Simulation summary

1. Zr2TiGeO8 (Imm2), (100) surface, 9.9 Å film: hybrid DFT (HSE06) average nearest-neighbor distance 1.899 angstrom, film thickness measured between the outermost atomic centers 9.127 angstrom, minimum distance between any two atoms 1.800 angstrom
2. FeCoPd2 (I4/mmm), (100) surface, 5.6 Å film: DFT (r2SCAN) DOS near EF (about ±0.2 eV) 0.779 states/eV per atom, spin polarization near EF -65.28 %, maximum site-projected spin moment 3.421 μ_B
3. CuScOS (11-20) surface (#166), 7.2 Å film: DFT (PBEsol) ionisation energy 4.90 eV
4. Cu2LiCsBr4 (#23), neutral native cesium interstitial (Cs(i)), 32-atom cell, from the pure elements: r²SCAN+rVV10 E_f -0.12 eV
5. Ni7CoGe4 (#6), neutral missing nickel atom (v(Ni)) (site 5 of 7), 24-atom cell: DFT-LDA DOS near EF (about ±0.4 eV) 0.502 states/eV per atom
6. Mn2ScYCSi2 (010) surface (#8), 5.5 Å film: optB88-vdW magnetic moment 0.50 μ_B/atom
7. MnAuSe4 (P2/m): hybrid DFT (HSE06) maximum site-projected spin moment 3.797 μ_B
8. AlV8Ge2 (001) surface (#12), 11.2 Å film: DFT (r2SCAN) (remark: doubtful: the cells may be in different spin or electronic states, so their differences needn't come from the stated change) work function 3.56 eV
9. SnGeBi4Te8, sheet: optB88-vdW calculated largest eigenvalue gap in the neighborhood of the Fermi level 0.754 eV, calculated occupied-unoccupied gap 0.754 eV
10. Co2HfB2 (#139): HISS DOS near EF (about ±0.4 eV) 0.216 states/eV per atom
11. TiZrN (#12), neutral missing zirconium atom (v(Zr)), 36-atom cell, from the pure elements: DFT (PBEsol) E_f 3.89 eV
12. wolframite-type InVO4 (P2/c): DSH calculated largest eigenvalue gap in the neighborhood of the Fermi level 4.022 eV, calculated occupied-unoccupied gap 4.022 eV
13. Bi2Mg2NaRb (#99), neutral missing magnesium atom (v(Mg)), 24-atom cell, from the pure elements: MACE-MPA-0 (machine-learned potential) E_f 1.50 eV
14. Mo2Nb6Ta (#12): PET-OMat-S (machine-learned potential) (remark: without LO-TO splitting) highest phonon wavenumber at q = 0 (without LO–TO splitting) 223 1/cm
15. NaAlSi (P4/nmm), (100) surface, 8.2 Å film: r²SCAN+D3(BJ) ionisation energy 3.42 eV
16. Ni4Pd2Co (#160): DFT (PBEsol) formation energy from the elements 0.09 eV per atom